Y<sub>2</sub>PdCu (space group No. 123) was studied in r2SCAN, where its volume equals 21 Å³ per atom.
Within r2SCAN+rVV10, CdPtBr5 (space group C2/c) is found to have a volume of 28 Å³ per atom.
Rb<sub>2</sub>CaCdP<sub>2</sub> (space group No. 72) was studied in r2SCAN+rVV10, where its volume equals 29 Å³ per atom.
SrRuGe<sub>3</sub> (space group No. 194) was studied in r2SCAN, where its volume equals 19 Å³ per atom.
K<sub>4</sub>Mg<sub>3</sub>MnF<sub>12</sub> (space group No. 229) was studied in r2SCAN+U, where its volume equals 13 Å³ per atom.
Within r2SCAN, Ti<sub>2</sub>V<sub>2</sub>In (space group No. 139) is found to have a volume of 17 Å³ per atom.
La2OI3 (space group C2/m) was studied in r2SCAN+rVV10, where its volume equals 34 Å³ per atom.
Ti2TaRh3 (space group P2/m) was studied in r2SCAN, where its volume equals 15 Å³ per atom.
YMg<sub>5</sub>Pd (space group No. 63) was studied in r2SCAN, where its volume equals 22 Å³ per atom.
CaY2Rh3 (space group P4/mmm) was studied in r2SCAN, where its volume equals 20 Å³ per atom.
Zr<sub>6</sub>CoS<sub>2</sub> (space group No. 58) was studied in r2SCAN, where its volume equals 19 Å³ per atom.
Within r2SCAN, Ca<sub>2</sub>InS<sub>4</sub> (space group No. 2) is found to have a volume of 24 Å³ per atom.
Within r2SCAN, Ba<sub>5</sub>AlRu<sub>2</sub>O<sub>11</sub> (space group No. 62) is found to have a volume of 16 Å³ per atom.
ScFe<sub>6</sub>Al<sub>6</sub> (space group No. 71) was studied in r2SCAN, where its volume equals 14 Å³ per atom.
Within r2SCAN, HgVAsO6 (space group P312) is found to have a volume of 12 Å³ per atom.
Within r2SCAN+rVV10, Ag5GaBr8 (space group I-4m2) is found to have a volume of 31 Å³ per atom.